Computed values

Within PBEsol, Rh2Pt4In7Sn (Pm) is found to have a density of states within about 0.4 eV of the Fermi level of 0.493 states/eV per atom and an energy of mixing from RhPt2Sn4 and RhPt2In4 in the R-3m structure of 6.267 meV/atom.